bare, unpassivated (-111) surface of the monoclinic polymorph of HfO$_2$, C atom (bonded to 3 H and O) of intact adsorbed SiMe3(OMe), coverage 0.76 per nm² by HSE06 ΔSCF on r2SCAN+rVV10 geometries (remark: its lab check passed, but had no case like this) -> C 1s core-level binding energy (CLBE, from the surface's pre-adsorption vacuum level, aligned to one measured peak) 292.05 eV
CH$_3$CH(CH$_3$)OH(a) → CH$_3$C(CH$_3$)OH(a) + H(a) on the Ru(0001) surface with a preadsorbed oxygen density of 9.8 atoms/nm², 1.02 nm² cell by harmonic transition-state theory on RPBE//rev-vdW-DF2 (remark: the barrier may be too high, as the path starts above the reactants' lowest state; the barrier may be too low, as DFT didn't follow the whole path; may be too fast, as any rise to the separated fragments isn't counted) -> base-10 logarithm of the forward reaction rate constant in s⁻¹ at 200 °C -4.8, base-10 logarithm of the forward reaction rate constant in s⁻¹ at 300 °C -1.7, base-10 logarithm of the forward reaction rate constant in s⁻¹ at 400 °C 0.6, log10 of the reactive sticking probability at 300 °C, assuming no blocking by the layer -16.6
amorphous HfOF$_2$ (a-HfOF$_2$), reaction Hf* + 4 F* + 2 pyridine(g) → Hf vacancy + HfF4(py)2(g) (py = pyridine) at a top Hf atom (originally bonded to 6 F), 1.39 nm² cell by ωB97M-V//r2SCAN+rVV10 (remark: not checked against measurements; one site of one small amorphous model) -> overall reaction energy per atom removed 0.77 eV
amorphous indium zinc oxide with an atomic In:Zn ratio of 1:3, O atom (bonded to 1 In and 3 Zn; 3.22 Å from the defect) at interstitial H (charge -1; as a hydroxyl; nearest metals Zn at 2.2 Å, Zn at 2.4 Å, Zn at 2.5 Å, Zn at 2.5 Å and Zn at 2.6 Å) by HSE06 on r2SCAN geometries (remark: such values missed their lab check; a learned potential made the glass; it may ionize in a larger cell; metals trap two of the electrons, and in HSE06 such forms are almost never as stable as charge +1) -> electric quadrupole coupling constant C_Q of the O-17 nucleus -1.73 MHz